TaB2 in P6/mmm, hexagonal, substitutional K on the Ta site; RPBE on r²SCAN geometries (remark: not checked against measurements); solution energy (against bulk K and bulk Ta): 4.73 eV
cubic Y2O3 in Ia-3, Ge on Y's site next to a vacancy of O, in its lowest form at each charge; DD-r²SCAN (remark: not checked against measurements); transition level above valence band (+1/-1): 5.10 eV; pressure coefficient of the transition level's height above the valence band (+1/-1): 28 meV/GPa; pressure coefficient of the transition level's depth below the conduction band (+1/-1): 1 meV/GPa
pristine (110) facet of Nb, ordered monolayer of the phosphonic acid C6H7O3P (R-PO(OH)2 → RPO3H* + ½ H2, R = phenyl), 4.34 molecules per square nanometre, with 2 in the computational cell; rev-vdW-DF2 (remark: not checked against measurements); reaction energy per molecule (from the uncoated surface and the gas, negative if favourable): -3.36 eV; reaction energy per area (from the uncoated surface and the gas, negative if favourable): -14.6 eV/nm²; work function of the uncoated surface: 4.68 eV
ordered Hf0.5Zr0.5O2 in Pc, monoclinic, substitutional Sc on the Hf site neighboring substitutional Sr on the Hf site, ordered alloy, lowest-energy configuration for each charge state; DD-r²SCAN (remark: not checked against measurements); lowest principal value of the elastic dipole (positive if it expands the crystal) (charge -1, Fermi level at the valence band top): 13.7 eV; middle principal value of the elastic dipole (positive if it expands the crystal) (charge -1, Fermi level at the valence band top): 19.6 eV; highest principal value of the elastic dipole (positive if it expands the crystal) (charge -1, Fermi level at the valence band top): 24.7 eV
bare monoclinic-phase HfO2 (-111) substrate, Ge atom (in Cl3Ge; bonded to 3 Cl, and to O of the surface) of reacted GeCl4 (split into Cl3Ge (on Hf and O) and Cl (on Hf)), coverage = 0.76/nm2; r²SCAN ΔSCF on r²SCAN+rVV10 geometries (remark: its lab check passed, but had no case like this; a 3p hole stands in for the 3d one; other products may be lower; less sure, as electrons probably drifted into a level that the hole pulls down); core-level Ge 3d5/2 binding energy (from the vacuum level of the adsorbate-free surface, calibrated to one measured line): 38.26 eV
trigonal LiNbO3, substitutional Sr on the Nb site; DFT-r2SCAN; Bader charge of the Sr atom (defect charge +3): 1.67 e; Bader charge of the Sr atom (defect charge +1): 1.64 e; Bader charge of the Sr atom (defect charge -1): 1.61 e; Bader charge of the Sr atom (defect charge -3): 1.59 e
non-crystalline In2O3, O atom (bonded to 4 In at 2.16 to 2.23 Å) (the higher in coupling of 2 such), defect-free, melt-quenched sample 7; DFT-r2SCAN (remark: such values missed their lab check; a learned potential made the glass; the sign means little, as η is near 1); quadrupole coupling C_Q of ¹⁷O: 1.74 MHz; field-gradient asymmetry η: 0.93
ferroelectric o-phase (Pca21) Hf0.5Zr0.5O2 (001) layer between two grounded O-terminated IrO2 (100) contacts, 8 cation planes thick, ordered alloy, rutile IrO2 strained to fit the film, abrupt single-domain model, polarization counted from cubic fluorite, with 1/2 O removed for each outermost cation at its top interface, at the top electrode; TASK on r²SCAN+rVV10 geometries (remark: the same calculation in r2SCAN+rVV10 missed its lab check; an electrode reconstructed; includes any change in the interface's bonding); change in the electron barrier on polarization switching (pointing away from the electrode minus toward it): 0.66 eV
gaseous ZrCl3(OPh), name: trichloro(phenoxo)zirconium; G0W0@ωB97X-D3(BJ)//ωB97X-D3(BJ) (remark: not checked against measurements); binding energy of occupied level 1 (counted from the highest, with levels of like energy grouped): 9.1 eV; binding energy of occupied level 2 (counted from the highest, with levels of like energy grouped): 9.7 eV; binding energy of occupied level 3 (counted from the highest, with levels of like energy grouped): 11.7 eV; binding energy of occupied level 4 (counted from the highest, with levels of like energy grouped): 11.8 eV; binding energy of occupied level 5 (counted from the highest, with levels of like energy grouped): 12.2 eV; binding energy of occupied level 6 (counted from the highest, with levels of like energy grouped): 12.4 eV
amorphous Si3N4 substrate covered with NH2 at 4.3 per nm² and NH at 4.3 per nm², etch step (*N)2(*NH)SiF + HF(g) + NH3(g) → (*N)2SiF2 + *NH2 + NH3(g) (HF breaking the Si-N back bond (to *NH), with NH3 as the proton's relay), Si center, neighbors before reaction F (1.61 Å), N (1.70 Å), N (1.78 Å) and N (1.82 Å), scission of the 1.70 Å bond, 1.16 nm² cell; rev-vdW-DF2//r²SCAN+rVV10 (remark: r2SCAN+rVV10 missed its lab check on barriers; a barrierless path may exist; a higher saddle may lie on the way; its edge-sharing tetrahedra may be unusually reactive; one patch of a glass that a learned potential made; one site of one small amorphous model; other bonds change too; the saddle covers only a later part of the step; the saddle covers only part of the step; the saddle may be that of another motion; the surface is metastable, as it has a lower form); reverse barrier (from the adsorbed products): 0.06 eV
interstitial F at the coincidence interface of Al3Sc(111) with O-terminated α-quartz SiO2(0001), one solute atom per 0.87 nm², matched at 3:4 surface cells, rotated by 30°, SiO2 strained by 1.7% and 1.7%; DFT-r2SCAN (remark: this method missed its lab check; an idealized interface, with no sites tried inside the SiO2; the partner has distorted; a lower structure may exist; on the faces it's nearly two separate defects; the conductor would break within itself first; the fracture surfaces are metastable; the bare oxygen-rich face may have a lower form); Rice-Wang change in the work of separation per solute atom (negative if embrittling) (solute on the Al3Sc fracture surface): 0.11 eV; change in the work of separation per area (solute on the Al3Sc fracture surface): 0.02 J/m²
baddeleyite (ZrO2), substitutional Ge on the Zr site neighboring substitutional La on the Zr site, global-minimum configuration found for each charge state; DD-r²SCAN (remark: the pair may not be bound; not checked against measurements); lowest principal value of the elastic dipole (positive if it expands the crystal) (charge -3, Fermi level at the valence band top): 26.4 eV; middle principal value of the elastic dipole (positive if it expands the crystal) (charge -3, Fermi level at the valence band top): 32.3 eV; highest principal value of the elastic dipole (positive if it expands the crystal) (charge -3, Fermi level at the valence band top): 41.4 eV